DFT results

r2SCAN gives W4Ga intermetallic in Cmme an E_f of 0.11 eV per atom.